Simulation summary

Formula; System; Functional; Remark; Result
methylated amorphous SiO2 (a model of SiOCH), with 2.8 Si-CH3 and 1.4 OH per nm²; "reaction [CH2O3S]H* + RuO4 → [CH2O3S]ORuO2(OH)* at a full inhibitor layer of methanesulfonic acid (bound by MeSO3H + OH* → CH3SO3* + H2O; 0.7 per nm²), 1.45 nm² cell, gas at 10 Pa"; transition-state theory on r2SCAN+rVV10; "not checked against measurements; an unconfirmed saddle; one patch of a glass that a learned potential made; the slab may have a lower form; with estimated vibrations"; "log10 of the site-normalised net rate (s⁻¹) at 150 °C, parallel reactions not considered -12.7; log10 of the site-normalised net rate (s⁻¹) at 250 °C, parallel reactions not considered -10.2; log10 of the site-normalised net rate (s⁻¹) at 350 °C, parallel reactions not considered -8.5"
Si(100)-2×1:H, with a single H on every dimer atom; reaction SiH4 → SiH3* + H* (opening one of the surface's Si-Si bonds), 1.18 nm² slab cell, gas phase at 10 Pa; transition-state theory on rev-vdW-DF2//r2SCAN+rVV10; this method missed its lab check on sticking probabilities; "log10 of the site-normalised net rate (s⁻¹) at 150 °C, parallel reactions not considered -22.2; log10 of the site-normalised net rate (s⁻¹) at 250 °C, parallel reactions not considered -17.5; log10 of the site-normalised net rate (s⁻¹) at 350 °C, parallel reactions not considered -14.2; log10 of the site-normalised net rate (s⁻¹) at 450 °C, parallel reactions not considered -11.9"
clean Ru(0001) surface; "reaction HfCl4 → HfCl4* (between the inhibitors) at a full inhibitor layer of butanal (bound by butanal → C4H7O* + ½ H2; 3.8 per nm²), 1.57 nm² slab cell, gas phase at 10 Pa"; transition-state theory on rev-vdW-DF2//r2SCAN+rVV10; "not checked against measurements; from a constrained structure, not a true saddle; the inhibitors move aside, over an unknown barrier; the top may be a constrained point on the way into the layer; with estimated vibrations"; "log10 of the site-normalised net rate (s⁻¹) at 150 °C, parallel reactions not considered 1.0; log10 of the site-normalised net rate (s⁻¹) at 250 °C, parallel reactions not considered 0.7; log10 of the site-normalised net rate (s⁻¹) at 350 °C, parallel reactions not considered 0.5"
amorphous Al2O3 with 7.2 OH per nm²; "reaction O-H* + Ru(EtCp)2 → O-Ru(EtCp)* + EtCpH (Ru(EtCp)2 = bis(ethylcyclopentadienyl)ruthenium) at a full inhibitor layer of butylphosphonic acid (bound by BuPO3H2 + OH* → PC4H10O3* + H2O; 5.4 per nm²), less one molecule per cell,, 1.11 nm² cell, gas at 10 Pa"; transition-state theory on optB88-vdW//r2SCAN+rVV10; "not checked against measurements; a structure isn't fully relaxed; from a constrained structure, not a true saddle; one patch of a glass that a learned potential made; the final products' energy is unknown; the reference layer relaxed to a lower form; the slab has a lower form; with estimated vibrations"; "log10 of the site-normalised net rate (s⁻¹) at 150 °C, parallel reactions not considered -67.2; log10 of the site-normalised net rate (s⁻¹) at 250 °C, parallel reactions not considered -54.8; log10 of the site-normalised net rate (s⁻¹) at 350 °C, parallel reactions not considered -46.4"
clean Cu(111) surface; "reaction Hf(NMe2)4 → C8H23HfN4* + H* (by C-H scission; Hf(NMe2)4 = tetrakis(dimethylamido)hafnium) at a full inhibitor layer of pyrrole (bound by pyrrole → C4H4N* + ½ H2; 4.0 per nm²), less one molecule per cell,, 1.48 nm² slab cell, gas phase at 10 Pa"; transition-state theory on rev-vdW-DF2//r2SCAN+rVV10; "not checked against measurements; assumes that the H is carried off; with estimated vibrations"; "log10 of the site-normalised net rate (s⁻¹) at 150 °C, parallel reactions not considered -4.2; log10 of the site-normalised net rate (s⁻¹) at 250 °C, parallel reactions not considered -4.4; log10 of the site-normalised net rate (s⁻¹) at 350 °C, parallel reactions not considered -4.6"
clean W(110) surface; "reaction [S]* + Hf(NO3)4 → NO3* + [S]Hf(NO3)3* at a full inhibitor layer of butanethiol (bound by BuSH → C4H9* + S* + ½ H2; 2.7 per nm²), less one molecule per cell,, 1.48 nm² slab cell, gas phase at 10 Pa"; transition-state theory on rev-vdW-DF2//r2SCAN+rVV10; "not checked against measurements; an upper limit; other bonds change too; with estimated vibrations"; "log10 of the site-normalised net rate (s⁻¹) at 150 °C, parallel reactions not considered 4.1; log10 of the site-normalised net rate (s⁻¹) at 250 °C, parallel reactions not considered 4.0; log10 of the site-normalised net rate (s⁻¹) at 350 °C, parallel reactions not considered 4.0"
bare WC(0001), ending in W; reaction aniline → NHPh* + H* (by N-H scission), 0.88 nm² slab cell, gas phase at 10 Pa; transition-state theory on r2SCAN+rVV10; "this method missed its lab check on sticking probabilities; assumes that the H is carried off"; "log10 of the site-normalised net rate (s⁻¹) at 150 °C, parallel reactions not considered 3.8; log10 of the site-normalised net rate (s⁻¹) at 250 °C, parallel reactions not considered 4.4; log10 of the site-normalised net rate (s⁻¹) at 350 °C, parallel reactions not considered 4.3; log10 of the site-normalised net rate (s⁻¹) at 450 °C, parallel reactions not considered 4.3"
amorphous Si3N4 with 4.3×10¹⁴ cm⁻² NH2 and 4.3×10¹⁴ cm⁻² NH; "reaction Ru(dmbd)(CO)3 → Ru(dmbd)(CO)2* + CO (Ru(dmbd)(CO)3 = tricarbonyl(2,3-dimethylbutadiene)ruthenium) at a full inhibitor layer of acetylacetone (enol) (bound by Hacac + NH2* → C5H7O2* + NH3; 3.4 per nm²), less one molecule per cell,, 1.16 nm² slab cell, gas phase at 10 Pa"; transition-state theory on rev-vdW-DF2//r2SCAN+rVV10; "not checked against measurements; a higher saddle may lie on the way; a spectator ligand has slipped on or left its metal; from a constrained structure, not a true saddle; its edge-sharing tetrahedra may be unusually reactive; one patch of a glass that a learned potential made; the constraint may raise the top; the slab has a lower form; the true top may be higher; with estimated vibrations"; "log10 of the site-normalised net rate (s⁻¹) at 150 °C, parallel reactions not considered -38.7; log10 of the site-normalised net rate (s⁻¹) at 250 °C, parallel reactions not considered -31.4; log10 of the site-normalised net rate (s⁻¹) at 350 °C, parallel reactions not considered -26.4"
clean TiN(100); "reaction MoO2Cl2 → MoO2Cl* + Cl* at a full inhibitor layer of butyltrihydroxysilane (bound by Si(nBu)(OH)3 → SiC4H11O3* + ½ H2; 5.6 per nm²), 1.78 nm² slab cell, gas phase at 10 Pa"; transition-state theory on r2SCAN+rVV10; "not checked against measurements; from a constrained structure, not a true saddle; its electronic state is in doubt; the final products' energy is unknown; with estimated vibrations"; "log10 of the site-normalised net rate (s⁻¹) at 250 °C, parallel reactions not considered -51.8; log10 of the site-normalised net rate (s⁻¹) at 400 °C, parallel reactions not considered -40.7; log10 of the site-normalised net rate (s⁻¹) at 550 °C, parallel reactions not considered -33.7"
amorphous HfO2 with 6.7 OH per nm²; reaction OH* + CF3C2H4SH → C3H4F3S* + H2O, 1.19 nm² cell, gas at 10 Pa; transition-state theory on ωB97M-V//r2SCAN+rVV10; "r2SCAN+rVV10 missed its lab check on sticking probabilities; one patch of a glass that a learned potential made; the product can fall back, so it assumes a further step that takes 1 s; with estimated vibrations"; "log10 of the site-normalised net rate (s⁻¹) at 150 °C, parallel reactions not considered -3.9; log10 of the site-normalised net rate (s⁻¹) at 250 °C, parallel reactions not considered -3.5; log10 of the site-normalised net rate (s⁻¹) at 350 °C, parallel reactions not considered -2.5; log10 of the site-normalised net rate (s⁻¹) at 450 °C, parallel reactions not considered -1.8"
hydroxylated monoclinic ZrO2(-111), with 4.5 bridging OH per nm²; "reaction [C5H13O2Si]* + Hf(NMe2)4 → NMe2* + [C5H13O2Si]Hf(NMe2)3* (Hf(NMe2)4 = tetrakis(dimethylamido)hafnium) at a full inhibitor layer of trimethoxy(propyl)silane (bound by Si(nPr)(OMe)3 + H* → SiC5H13O2* + CH4O; 2.3 per nm²), 1.33 nm² cell, gas at 10 Pa"; transition-state theory on optB88-vdW//r2SCAN+rVV10; "not checked against measurements; from a constrained structure, not a true saddle; the final products' energy is unknown; with estimated vibrations"; "log10 of the site-normalised net rate (s⁻¹) at 150 °C, parallel reactions not considered -47.2; log10 of the site-normalised net rate (s⁻¹) at 250 °C, parallel reactions not considered -39.7; log10 of the site-normalised net rate (s⁻¹) at 350 °C, parallel reactions not considered -34.7"
amorphous MoO3 with 4.1 OH/nm² (model of the native oxide on Mo); reaction O-H* + Hf(NMe2)4 → O-Hf(NMe2)3* + HNMe2 (Hf(NMe2)4 = tetrakis(dimethylamido)hafnium), 1.46 nm² slab cell, gas phase at 10 Pa; transition-state theory on optB88-vdW//r2SCAN+rVV10; "r2SCAN+rVV10 missed its lab check on sticking probabilities; a structure isn't fully relaxed; an electron probably moves on adsorption; an upper limit; its electronic state is in doubt; no saddle was found; one patch of a glass that a learned potential made; the path was followed in a higher electronic state"; "log10 of the site-normalised net rate (s⁻¹) at 150 °C, parallel reactions not considered 4.1; log10 of the site-normalised net rate (s⁻¹) at 250 °C, parallel reactions not considered 4.1; log10 of the site-normalised net rate (s⁻¹) at 350 °C, parallel reactions not considered 4.0; log10 of the site-normalised net rate (s⁻¹) at 450 °C, parallel reactions not considered 4.0"